MgNiC2O6 (R-3) by r²SCAN -> mass density 3.715 g/cm3, mean NN distance 1.447 Å, a 4.617 Å, lattice parameter c 14.74 Å, average nearest-neighbor distance at the 6-coordinate Ni site 2.074 Å
Mg₂ScN (R-3m, rhombohedral) by HSE06 -> compression modulus 64 GPa
Cs2IrF6 (P-3m1) by PBEsol+SOC (remark: doubtful) -> maximum local spin moment 0.208 Bohr magnetons, maximum on-site orbital magnetic moment (absolute value) 0.396 Bohr magnetons
SrPd5 (F-43m) by r²SCAN -> ΔE_f -0.29 eV/atom